Hf3Pb [P63/mmc]
functional: SevenNet-0 (machine-learned potential)
remark: doubtful: the cell is unstable against strain in DFT
Voigt–Reuss–Hill shear modulus: 17.39 GPa
aggregate Young's modulus Y (VRH): 49.49 GPa
second-order elastic constant C11: 136.1 GPa
second-order elastic constant C12: 90.66 GPa
second-order elastic constant C13: 90.12 GPa
second-order elastic constant C33: 145.2 GPa

TaWMo4P6 [P1], neutral P-on-Mo antisite (site 3 of 4), 36-atom cell
functional: r²SCAN
average outward movement of the atoms coordinating the defect site: 0.022 Å
maximum host-atom displacement: 0.082 Å

Ga3Al2PAs4 [P1], neutral Al vacancy (next to 4 As), 30-atom cell
functional: GGA-PBEsol
calculated widest gap in the density of states around EF: 0.822 eV
calculated ε(lowest unoccupied) − ε(highest occupied): 0.000 eV

Hg2Zn5Te7 [Cm]
functional: r2SCAN+D3(BJ)-ATM
formation energy from the elements: -0.43 eV/atom

Y2ScAu [Imm2]
functional: r²SCAN
a: 3.620 Å
lattice parameter b: 5.175 Å
c lattice constant: 11.11 Å
mass per unit volume: 6.699 g/cm^3
average nearest-neighbour interatomic distance: 2.952 Å
minimum interatomic distance: 2.798 Å

AuCu2 [P63/mmc], Ag incorporated on the Au sublattice, 8.33% Ag
functional: r2SCAN+SOC
density of states within about 0.4 eV of the Fermi energy: 0.308 states/eV per atom

Hf4Ta3NbN4 [I4mm]
functional: r²SCAN
density of states within about 0.4 eV of the Fermi energy: 0.443 states/eV per atom
formation energy referenced to the P4/nmm phases of HfNbN and HfTaN: 0.611 meV atom⁻¹

SrCa3Pt [Pm-3m], neutral Sr antisite on the Pt site, 40-atom cell, from the pure elements
functional: GGA-PBEsol
E_form: 4.51 eV

SrMg2F6(11-20) slab [P-31m], 10.5 Å film
functional: HSE12
VBM depth below vacuum: 10.37 eV

PdTl2Br2Cl4 [I4/mmm]
functional: HSEsol
calculated electronic band gap: 1.39 eV

La2Ir4NiGe3 [P-4m2], Pt incorporated on the Ir sublattice (site 2 of 3), 1 in 12
functional: HSE
ΔE_sub: -0.19 eV

TiRu3RhAl3(110) slab [P4mm], 6.4 Å film
functional: r²SCAN
average nearest-neighbour interatomic distance: 2.549 Å
slab thickness between the outermost nuclei: 4.314 Å
minimum interatomic distance: 2.530 Å

Pb7S3Se4 [C2/m]
functional: GGA-PBEsol
V/N: 27.2 Å^3/atom

Ba3Au2Ge4, (001) film, about 9 Å thick (on the ordered crystal's own axes), with Sr for the outermost Ba
functional: HSE03
calculated electronic band gap: 0.00 eV

Cd2HgO3 [Cm], neutral Hg vacancy, 30-atom cell
functional: r²SCAN
remark: doubtful: the moment doesn't fit the electron count, so bands are partly filled on this k-mesh
total magnetization of the cell: 1.886 μ_B
maximum atom-resolved spin moment: 0.264 μ_B

HfZrNi2Ge2 [Pmn21]
functional: PET-OMat-S (machine-learned potential)
Voigt–Reuss–Hill shear modulus: 60.38 GPa
aggregate Young's modulus Y (VRH): 159.8 GPa
maximum phonon frequency at Γ (simulation cell): 277.8 1/cm
formation energy referenced to the Pnma phases of HfNiGe and ZrNiGe: 0.552 meV atom⁻¹
Poisson's ratio (Voigt–Reuss–Hill average): 0.323
isotropic aggregate VP: 4.935 km s⁻¹

Nb6NiCu(100) slab [I4/mmm], 4.6 Å film
functional: HISS
workfunction: 4.45 eV

9R-BaRuO3 [R-3m], Lu incorporated on the Ru sublattice (site 1 of 2), 1 in 6
functional: r2SCAN+SOC
density of states within about 0.4 eV of the Fermi energy: 0.580 states/eV per atom

MgTaRh2 [P4/mmm]
functional: HSEsol+SOC
calculated electronic band gap: 0.00 eV

CsMgAgS2 [Cmme], neutral Mg vacancy, 30-atom cell, from the pure elements
functional: MACE-MPA-0 (machine-learned potential)
E_form: 3.22 eV

Hf2Si [I4/mcm], As incorporated on the Si sublattice, 1 in 8
functional: r²SCAN
ΔE_sub: -0.45 eV

ScSbO4 [I41md], Ge incorporated on the Sb sublattice, 1 in 4
functional: mBEEF
total magnetization of the cell: 1 μ_B
maximum atom-resolved spin moment: 0.249 μ_B

AuAsTe [Pca21]
functional: rVV10
V/N: 27.1 Å^3/atom

RuIr3 [Pm-3m]
functional: TM
density of states within about 0.2 eV of the Fermi energy: 0.945 states/eV per atom
mean Fermi speed: 6.565 10⁵ m/s